Calculated properties

formula  symmetry  system  method  remark  result
4H-SiC  P63mc  Ca on C's site, 4H polytype, hexagonal (h) C site, charge +3, 1 unpaired electron, Ca relaxed off the site, no free-carrier scattering, 1e20 defects/cm³, averaged over directions  PBEsol (partly with r2SCAN force constants) + T-matrix and Boltzmann transport  the same calculation in r2SCAN missed its lab check on dopants that give free carriers; leaves out scattering by the defect's spin or reorientation; may not be converged in the phonon mesh; rough, as its electronic state depends on the k-points  lattice thermal conductivity at 300 K with defect scattering from the mass difference only 293 W/(m·K)
IGZO  R3m  Mn_In center, ordered model, charge +1, 3 unpaired electrons, no free-carrier scattering, 1e20 defects/cm³, averaged over directions  r2SCAN + T-matrix and Boltzmann transport  this method missed its lab check on dopants that give free carriers; the defect's scattering is probably a little low; leaves out scattering by the defect's spin or reorientation; the change in the bonds probably reaches beyond the atoms calculated; the real, disordered material conducts heat much less well  phonon thermal conductivity at 300 K with defect-induced force-constant changes but no mass difference 22.2 W/(m·K)